First-principles data

Task: estimate the r²SCAN result for Nb2Ta2V in C2/m.
Answer: mean distance from the V site to its 14 nearest neighbours 2.978 Å